Calculated properties

r²SCAN gives WMo (space group Cmmm) (on the lattice of NbMo) an average DOS within approximately ±0.2 eV of the Fermi level of 0.487 states/eV per atom and a mean Fermi speed of 7.737 10⁵ m/s. GGA-PBEsol predicts that CsCl-type PtZr has an average DOS within approximately ±0.2 eV of the Fermi level of 1.031 states/eV per atom and a mean Fermi speed of 5.542 10⁵ m/s. r²SCAN gives Hf2TaC3 (space group I4/mmm) an average DOS within approximately ±0.2 eV of the Fermi level of 0.197 states/eV per atom. LDA gives a sheet of TiSnS3Se (+2% biaxial strain in its plane) an average DOS within approximately ±0.2 eV of the Fermi level of 0.198 states/eV per atom, an elastic strain energy of 6.628 meV/atom and a mean in-plane stress (σ_xx + σ_yy)/2 (negative in compression) of 1.574 N/m. GGA-PBE predicts that a nanosheet of AgGaSSe has an average DOS within approximately ±0.2 eV of the Fermi level of 0.688 states/eV per atom. GGA-PBE predicts that orthorhombic Zr3AlN (space group Cmcm, no. 63) (-1.5% biaxial strain in the (001) plane, other dimensions held) has an average DOS within approximately ±0.2 eV of the Fermi level of 0.613 states/eV per atom, an elastic strain energy of 8.694 meV/atom and an average in-plane normal stress (+ tensile, − compressive) of -5.237 GPa. GGA-PBE predicts that B27 titanium monosilicide (+2.4% shear strain between [100] and [010]) has an average DOS within approximately ±0.2 eV of the Fermi level of 0.316 states/eV per atom, an elastic strain energy of 3.941 meV/atom and a shear stress τ of 3.521 GPa. r2SCAN+rVV10 gives hexagonal diplatinum silicide (+1.2% uniaxial strain along [0001]) an average DOS within approximately ±0.2 eV of the Fermi level of 0.197 states/eV per atom, an elastic strain energy of 0.721 meV/atom and a uniaxial stress (+ tensile, − compressive) of 1.410 GPa. GGA-PBE gives orthorhombic Ta2NbW3 (space group Cmmm, no. 65) (-2% biaxial strain in the (001) plane) an average DOS within approximately ±0.2 eV of the Fermi level of 0.706 states/eV per atom. GGA-PBEsol predicts that Mn2CoNi (space group P4/mmm) (+1.2% shear strain between [100] and [001]) has an average DOS within approximately ±0.2 eV of the Fermi level of 0.860 states/eV per atom, a mean Fermi speed of 2.555 10⁵ m/s, a spin polarisation of the electronic states near the Fermi level of 40.36 %, a highest spin magnetic moment among all atomic sites of 3.173 Bohr magnetons, an elastic strain energy of 0.575 meV/atom and a shear stress τ of 1.363 GPa. r²SCAN predicts that Tl (space group P63/mmc) (at 4.5 GPa) has an average DOS within approximately ±0.2 eV of the Fermi level of 0.388 states/eV per atom and a mean Fermi speed of 12.22 10⁵ m/s. LDA predicts that BaPd2Sb2 (space group P4/mmm) has an average DOS within approximately ±0.2 eV of the Fermi level of 0.402 states/eV per atom. PBE+D3(BJ) gives tetragonal CaCuSnO4 (space group I4mm, no. 107) (remark: doubtful) an average DOS within approximately ±0.2 eV of the Fermi level of 0.117 states/eV per atom. LDA predicts that tetragonal Cr3Fe3Ni2C2 (space group P-4m2, no. 115) has an average DOS within approximately ±0.2 eV of the Fermi level of 1.277 states/eV per atom, a spin polarisation of the electronic states near the Fermi level of -16.72 % and a highest spin magnetic moment among all atomic sites of 1.466 Bohr magnetons. GGA-PBE gives monoclinic HfNb3Si3Ge (space group Pm, no. 6) (-0.5% uniaxial strain along [010]) an average DOS within approximately ±0.2 eV of the Fermi level of 0.572 states/eV per atom, an elastic strain energy of 0.188 meV/atom and a uniaxial stress (+ tensile, − compressive) of -0.748 GPa. rSCAN predicts that CoNiAl2 (space group P4/mmm) (at 4.5 GPa) has an average DOS within approximately ±0.2 eV of the Fermi level of 0.481 states/eV per atom and a mean Fermi speed of 4.227 10⁵ m/s.